Computed values

[r2SCAN+rVV10] wurtzite Al₀.₆₇Sc₀.₃₃N(0001) film sandwiched between Ru-terminated RuAl(001) electrodes under short-circuit conditions, 8 cation planes thick, ordered alloy with zigzag chains of the rarer cation, CsCl-type RuAl strained to fit the film, abrupt single-domain model, at the interface that the polarization points away from (remark: not checked against measurements; the electrode is strained by up to 5.5%): surface density of contacts between the film's Sc and the electrode's Ru = 14.5 per nm², shortest distance from a film scandium atom to an electrode ruthenium atom = 2.69 Å, mean interfacial bond length between film Sc and electrode Ru = 3.15 Å